Q: What does PW6B95-D3(BJ)//ωB97X-D3(BJ) give for the product complex of the gas-phase protolysis Rh(EtCp)(chd) + HI → Rh(chd)I + EtCpH (singlet; EtCpH: 1-ethylcyclopentadiene, chd: 1,3-cyclohexadiene) (remark: not checked against measurements)?
A: The enthalpy at 298 K with respect to the infinitely separated reactants is -49.6 kJ mol⁻¹.

Q: What does r²SCAN-D4//ωB97X-D3(BJ) give for the product complex of the gas-phase ligand exchange Cu(iPr-amd) + TiCl4 → CuCl + Ti(iPr-amd)Cl3 (singlet; iPr-amd: N,N'-diisopropylacetamidinate) (remark: not checked against measurements)?
A: The enthalpy at 298 K with respect to the infinitely separated reactants is -238.1 kJ mol⁻¹.

Task: estimate the PW6B95-D3(BJ)//ωB97X-D3(BJ) result for the exit-channel complex of the gas-phase protolysis Mo(N(CH3)2)4 + N2H4 ⟶ Mo(N(CH3)2)3(NH2NH) + HN(CH3)2 (multiplicity: singlet) (remark: not checked against measurements).
Answer: enthalpy at 298 K with respect to the infinitely separated reactants -41.7 kJ mol⁻¹

Q: What does r²SCAN-D4//ωB97X-D3(BJ) give for the reactant complex of the gas-phase protolysis Al(CH3CH(CH3)O)(CH3)2 + CH3SH → Al(CH3S)(CH3)2 + CH3CH(CH3)OH (multiplicity: singlet) (remark: not checked against measurements)?
A: The enthalpy at 298 K with respect to the infinitely separated reactants is -60.3 kJ mol⁻¹.

Q: What does r²SCAN-D4//ωB97X-D3(BJ) give for the pre-reaction complex of the gas-phase protolysis In(CH3)3 + (CH3)2NNH2 → In(CH3N(CH3)NH)(CH3)2 + CH4 (multiplicity: singlet) (remark: not checked against measurements)?
A: The enthalpy at 298 K with respect to the infinitely separated reactants is -75.8 kJ mol⁻¹.

Q: What does PBE0-D3(BJ)//ωB97X-D3(BJ) give for the reactant complex of the gas-phase abstraction SiH(N(CH3)2)3 + Cl → Si(N(CH3)2)3 + HCl (S = 1/2) (remark: not checked against measurements)?
A: The enthalpy at 298 K with respect to the infinitely separated reactants is -96.7 kJ mol⁻¹.

Q: What does PBE0-D3(BJ)//ωB97X-D3(BJ) give for the reactant complex of the gas-phase oxidative addition Ru(C2H5)Cp(CO) + PH3 → RuH(C2H5)(PH2)Cp(CO) (singlet) (remark: not checked against measurements)?
A: The enthalpy at 298 K with respect to the infinitely separated reactants is -116.3 kJ mol⁻¹.

Task: estimate the PW6B95-D3(BJ)//ωB97X-D3(BJ) result for the post-reaction complex for the gas-phase ligand metathesis TaH3(CH3O)2 + SiH4 → TaH4(CH3O) + SiH3OCH3 (multiplicity: singlet) (remark: not checked against measurements).
Answer: enthalpy at 298 K with respect to the infinitely separated reactants 39.7 kJ mol⁻¹

Q: What does PW6B95-D3(BJ)//ωB97X-D3(BJ) give for a reaction intermediate (ZrCl4 + SiHCl → Zr(SiHCl2)Cl3, insertion, gas phase) (singlet state, off-pathway, with both old and new bonds present) (remark: not checked against measurements)?
A: The enthalpy at 298 K with respect to the infinitely separated reactants is -112.4 kJ mol⁻¹.

Task: estimate the PW6B95-D3(BJ)//ωB97X-D3(BJ) result for the exit-channel complex of the gas-phase Zn(C2H5)2 + O → Zn(C2H4)(C2H5) + OH abstraction (spin triplet) (remark: not checked against measurements).
Answer: enthalpy at 298 K with respect to the infinitely separated reactants -207.2 kJ mol⁻¹

Q: What does PW6B95-D3(BJ)//ωB97X-D3(BJ) give for the gas-phase adduct of RhCl3 with PH3 preceding oxidative addition to form RhH(PH2)Cl3 (multiplicity: singlet) (remark: not checked against measurements; a ground state's spin is unsure)?
A: The enthalpy at 298 K with respect to the infinitely separated reactants is -179.3 kJ mol⁻¹.

Q: What does PW6B95-D3(BJ)//ωB97X-D3(BJ) give for the product complex of the gas-phase protolysis Ru(Me-amd)2(CO)2 + (CH3)2NNH2 → Ru(CH3N(CH3)NH)(Me-amd)(CO)2 + HMe-amd (singlet; HMe-amd: N,N'-dimethylacetamidine, Me-amd: N,N'-dimethylacetamidinate) (remark: not checked against measurements)?
A: The enthalpy at 298 K with respect to the infinitely separated reactants is -21.4 kJ mol⁻¹.

Task: estimate the r²SCAN-D4//ωB97X-D3(BJ) result for an intermediate complex in the gas-phase protolytic reaction between GeCl(NH2)3 and NH3 forming Ge(NH2)4 and HCl (multiplicity = 1, with the newly formed Ge-N bond, the pre-existing H-N bond and no other reacting bond) (remark: not checked against measurements).
Answer: enthalpy at 298 K with respect to the infinitely separated reactants 10.8 kJ mol⁻¹

Task: estimate the PW6B95-D3(BJ)//ωB97X-D3(BJ) result for the product complex of the gas-phase reaction Hf(N(CH3)2)3Cp + SiH(NH2)3 → HfH(N(CH3)2)3 + Si(NH2)3(cyclo[CHCHCHCHCH]) (singlet; second reactant: a molecular model of a hydride on nitride; surface modeled: silicon nitride) (remark: not checked against measurements).
Answer: enthalpy at 298 K with respect to the infinitely separated reactants 68.3 kJ mol⁻¹

Q: What does r²SCAN-D4//ωB97X-D3(BJ) give for the reactant complex of the gas-phase silylation WOF4 + SiH2Cl2 → WO(SiHCl2)F3 + HF (singlet) (remark: not checked against measurements)?
A: The enthalpy at 298 K with respect to the infinitely separated reactants is -27.0 kJ mol⁻¹.

Task: estimate the ωB97M-V//ωB97X-D3(BJ) result for the product complex of Sn(N(CH3)2)4 + HCl → Sn(N(CH3)2)3Cl + HN(CH3)2 (gas-phase protolysis) (multiplicity: singlet) (remark: not checked against measurements).
Answer: enthalpy at 298 K with respect to the infinitely separated reactants -131.9 kJ mol⁻¹

Task: estimate the PW6B95-D3(BJ)//ωB97X-D3(BJ) result for the product complex of the gas-phase protolysis MnCp2 + HBr → MnCpBr + CpH (sextet) (remark: not checked against measurements; a ground state's spin is unsure).
Answer: enthalpy at 298 K with respect to the infinitely separated reactants -95.2 kJ mol⁻¹

Q: What does ωB97M-V//ωB97X-D3(BJ) give for a ligand-exchange intermediate for RuF5(g) + SiH2I2(g) → RuF4I(g) + SiH2FI(g) (quartet, with both the old and the new bonds) (remark: not checked against measurements)?
A: The enthalpy at 298 K with respect to the infinitely separated reactants is -109.4 kJ mol⁻¹.

Task: estimate the PW6B95-D3(BJ)//ωB97X-D3(BJ) result for the pre-reactive complex for the protonolysis reaction WO(CH3O)F3 + CH3OH → WO(CH3O)2F2 + HF in the gas phase (multiplicity: singlet) (remark: not checked against measurements).
Answer: enthalpy at 298 K with respect to the infinitely separated reactants -76.0 kJ mol⁻¹

Q: What does ωB97M-V//ωB97X-D3(BJ) give for the reactant complex of the gas-phase oxidative addition RhCp + H2S → RhHCp(SH) (triplet) (remark: not checked against measurements)?
A: The enthalpy at 298 K with respect to the infinitely separated reactants is -93.1 kJ mol⁻¹.

Task: estimate the ωB97M-V//ωB97X-D3(BJ) (ωB97X-V for some structures) result for the product complex of the gas-phase protolysis Co(CH2CHCH2)(CO)3 + CH3CH(CH3)OH → Co(CH3CH(CH3)O)(CO)3 + CH3CHCH2 (singlet) (remark: not checked against measurements).
Answer: enthalpy at 298 K with respect to the infinitely separated reactants 15.0 kJ mol⁻¹

Q: What does r²SCAN-D4//ωB97X-D3(BJ) give for the product complex of the gas-phase protolysis Nb((CH3)3CN)(N(CH3)2)3 + CH3CH(CH3)OH → Nb(CH3CH(CH3)O)((CH3)3CN)(N(CH3)2)2 + HN(CH3)2 (multiplicity: singlet) (remark: not checked against measurements)?
A: The enthalpy at 298 K with respect to the infinitely separated reactants is -110.1 kJ mol⁻¹.

Q: What does r²SCAN-D4//ωB97X-D3(BJ) give for the reactant complex of the gas-phase oxidative addition Rh(EtCp) + PH3 → RhH(EtCp)(PH2) (spin triplet) (remark: not checked against measurements)?
A: The enthalpy at 298 K with respect to the infinitely separated reactants is -185.6 kJ mol⁻¹.

Q: What does ωB97M-V//ωB97X-D3(BJ) give for the pre-reactive complex for the protonolysis reaction Sn(CH3)F3 + HF → SnF4 + CH4 in the gas phase (multiplicity: singlet) (remark: not checked against measurements)?
A: The enthalpy at 298 K with respect to the infinitely separated reactants is -30.0 kJ mol⁻¹.

Q: What does r²SCAN-D4//ωB97X-D3(BJ) give for the reactant complex of the gas-phase ligand exchange AlH(CH3)2 + Al(N(CH3)2)3 → AlH(N(CH3)2)(CH3) + Al(N(CH3)2)2(CH3) (singlet) (remark: not checked against measurements)?
A: The enthalpy at 298 K with respect to the infinitely separated reactants is -175.5 kJ mol⁻¹.

Q: What does PW6B95-D3(BJ)//ωB97X-D3(BJ) give for the product complex of the gas-phase ligand exchange Ta(N(CH3)2)5 + Al(CH3)3 → Ta(N(CH3)2)4(CH3) + Al(N(CH3)2)(CH3)2 (multiplicity: singlet) (remark: not checked against measurements)?
A: The enthalpy at 298 K with respect to the infinitely separated reactants is -93.5 kJ mol⁻¹.

Q: What does PW6B95-D3(BJ)//ωB97X-D3(BJ) give for the pre-reaction complex of the gas-phase protolysis YCl3 + (CH3)3CNH2 → Y((CH3)3CNH)Cl2 + HCl (multiplicity: singlet) (remark: not checked against measurements)?
A: The enthalpy at 298 K with respect to the infinitely separated reactants is -161.6 kJ mol⁻¹.

Q: What does PW6B95-D3(BJ)//ωB97X-D3(BJ) give for the product complex for the gas-phase protonolysis reaction SiF(NH2)3 + NH3 → Si(NH2)4 + HF (multiplicity: singlet) (remark: not checked against measurements)?
A: The enthalpy at 298 K with respect to the infinitely separated reactants is 47.3 kJ mol⁻¹.

Q: What does ωB97M-V//ωB97X-D3(BJ) give for the reactant complex of the gas-phase addition Nb((CH3)3CN)(N(CH3)2)3 + N2H4 → Nb((CH3)3CNH)(N(CH3)2)3(NH2NH) (multiplicity: singlet) (remark: not checked against measurements)?
A: The enthalpy at 298 K with respect to the infinitely separated reactants is -37.2 kJ mol⁻¹.

Task: estimate the PW6B95-D3(BJ)//ωB97X-D3(BJ) result for the reactant complex of the gas-phase ligand exchange MoO2I2 + Al(N(CH3)2)3 → MoO2(N(CH3)2)I + Al(N(CH3)2)2I (multiplicity: singlet) (remark: not checked against measurements).
Answer: enthalpy at 298 K with respect to the infinitely separated reactants -126.8 kJ mol⁻¹

Task: estimate the r²SCAN-D4//ωB97X-D3(BJ) result for the reactant complex of the gas-phase silylation Co(acac)2 + SiHCl3 → Co(SiCl3)(acac) + Hacac (quartet; Hacac: acetylacetone (enol), acac: acetylacetonate) (remark: not checked against measurements).
Answer: enthalpy at 298 K with respect to the infinitely separated reactants -22.8 kJ mol⁻¹

Task: estimate the PW6B95-D3(BJ)//ωB97X-D3(BJ) result for the reactant-side complex (gas-phase ligand exchange, InH2Cl + AlH3 → InH3 + AlH2Cl) (multiplicity: singlet) (remark: not checked against measurements).
Answer: enthalpy at 298 K with respect to the infinitely separated reactants -98.0 kJ mol⁻¹